Formula & Space group & System & Theory & Remark & Result \\
\hline
Sn6Cu5Co & R-3, no. 148 & (11-20) slab, 3.5-Å-thick slab & BEEF-vdW & doubtful & density of electronic states g(E) within roughly 0.2 eV on either side of the Fermi level 0.496 states/eV per atom \\
AgPt & P-3m1, no. 164 & - & DFT (LDA) & - & density of electronic states g(E) within roughly 0.2 eV on either side of the Fermi level 0.717 states/eV per atom; ⟨v_F⟩ 5.078 10⁵ m/s \\
HfY4N5 & I4/m, no. 87 & (110) slab, 21.3-Å-thick slab & HSE12s & - & density of electronic states g(E) within roughly 0.2 eV on either side of the Fermi level 0.194 states/eV per atom \\
Zr3TiAs4 & P3m1 & (11-20) surface, 9.3 Å film & DFT (PBEsol) & - & density of electronic states g(E) within roughly 0.2 eV on either side of the Fermi level 0.612 states/eV per atom \\
Cu3Ca2O5 & Cmmm, no. 65 & (100) slab, 7.7-Å-thick slab & WC & - & density of electronic states g(E) within roughly 0.2 eV on either side of the Fermi level 0.637 states/eV per atom \\
Cu2YLa & Fm-3m, no. 225 & (110) slab, 12.4-Å-thick slab & hybrid DFT (HSE06) & - & density of electronic states g(E) within roughly 0.2 eV on either side of the Fermi level 0.708 states/eV per atom \\
InAg4Au & - & thin (100)-oriented layer, ca. 13 Å thick, in the ordered crystal's own setting & hybrid DFT (HSE06) & - & density of electronic states g(E) within roughly 0.2 eV on either side of the Fermi level 0.237 states/eV per atom \\
Ti2TaC3 & P-3m1, no. 164 & - & optB88-vdW & - & density of electronic states g(E) within roughly 0.2 eV on either side of the Fermi level 0.260 states/eV per atom \\
PtKF6 & - & thin (11-20)-oriented layer, slab thickness of about 7 Å & DFT (PBEsol) & doubtful: the average over energy may be far from the value at the Fermi level itself, and can even change the other way & density of electronic states g(E) within roughly 0.2 eV on either side of the Fermi level 1.614 states/eV per atom \\
Nb2Te3 & C2/m, no. 12 & (100) slab, 6.2-Å-thick slab & DFT (r2SCAN) & - & density of electronic states g(E) within roughly 0.2 eV on either side of the Fermi level 0.444 states/eV per atom \\
ZrNb2VN4 & Imm2 & (100) surface, 5.9 Å film & hybrid DFT (HSE06) & - & density of electronic states g(E) within roughly 0.2 eV on either side of the Fermi level 0.335 states/eV per atom \\
CoIrMo2 & P4/mmm, no. 123 & (110) slab, 3.8-Å-thick slab & DFT (r2SCAN) & doubtful & density of electronic states g(E) within roughly 0.2 eV on either side of the Fermi level 1.001 states/eV per atom \\
Al4Cu2Fe & I4/mmm, no. 139 & - & r²SCAN+rVV10 & - & density of electronic states g(E) within roughly 0.2 eV on either side of the Fermi level 0.455 states/eV per atom \\
ZnScLa2 & P4mm, no. 99 & (110) slab, 7.5-Å-thick slab & DFT (r2SCAN) & - & density of electronic states g(E) within roughly 0.2 eV on either side of the Fermi level 1.159 states/eV per atom \\
YPd2Sb & P63/mmc & (11-20) surface, 11.3 Å film & hybrid DFT (HSE06) & - & density of electronic states g(E) within roughly 0.2 eV on either side of the Fermi level 0.396 states/eV per atom \\
TaSiC2 & Cm & (010) surface, 6.5 Å film & DFT (PBEsol) & doubtful & density of electronic states g(E) within roughly 0.2 eV on either side of the Fermi level 0.173 states/eV per atom \\
Au3Hf2 & P4/nmm, no. 129 & (110) slab, 9.9-Å-thick slab & hybrid DFT (HSE06) & - & density of electronic states g(E) within roughly 0.2 eV on either side of the Fermi level 0.352 states/eV per atom \\
Ba2Au2Sn & Immm & (100) surface, 7.1 Å film & DFT (PBEsol) & doubtful & density of electronic states g(E) within roughly 0.2 eV on either side of the Fermi level 0.561 states/eV per atom \\
Sc2RuSn & - & (110) film, about 9 Å thick (on the ordered crystal's own axes), with Fe for the outermost Ru & hybrid DFT (HSE06) & doubtful: the result may owe much to the strain of another method's geometry & density of electronic states g(E) within roughly 0.2 eV on either side of the Fermi level 0.454 states/eV per atom \\
AlScGe & C2/m, no. 12 & (100) slab, 8.2-Å-thick slab & DFT (r2SCAN) & - & density of electronic states g(E) within roughly 0.2 eV on either side of the Fermi level 0.456 states/eV per atom \\
TlYMg & P-62m, no. 189 & (10-10) slab, 6.5-Å-thick slab & DFT (r2SCAN) & - & density of electronic states g(E) within roughly 0.2 eV on either side of the Fermi level 1.078 states/eV per atom \\
Sn3Au2 & R-3c, no. 167 & (10-11) slab, 5.9-Å-thick slab & DFT (PBEsol) & - & density of electronic states g(E) within roughly 0.2 eV on either side of the Fermi level 0.491 states/eV per atom \\
Pt3YAs & I4mm, no. 107 & (100) slab, 6.0-Å-thick slab & hybrid DFT (HSE06) & - & density of electronic states g(E) within roughly 0.2 eV on either side of the Fermi level 0.349 states/eV per atom \\
InPd2 & C2/m, no. 12 & (110) slab, 3.7-Å-thick slab & DFT (PBEsol) & doubtful & density of electronic states g(E) within roughly 0.2 eV on either side of the Fermi level 0.450 states/eV per atom \\